Simulation summary

[hybrid DFT (HSE06)] SrVSbO6 (Cm) (remark: doubtful: it includes the strain energy of another functional's geometry): energy of mixing from SrV2O6 and SrSb2O6 in the C2/m structure = 34.31 meV/atom